rhombohedral SrMgIrGa (R3m, no. 160), in the unit cell of SrMgNiGa by r2SCAN → calculated VBM–CBM gap 0.00 eV
cubic CdSe (Fm-3m, no. 225) by MN15-L → calculated VBM–CBM gap 0.39 eV; vs measured: CdSe (phase not stated): band gap 1.7 eV (bulk macrocrystals)
rhombohedral TaNbCN (R3m, no. 160) by HSE06 → calculated VBM–CBM gap 0.00 eV
monoclinic LuAlCl6 (C2, no. 5) by r2SCAN0 → calculated VBM–CBM gap 7.31 eV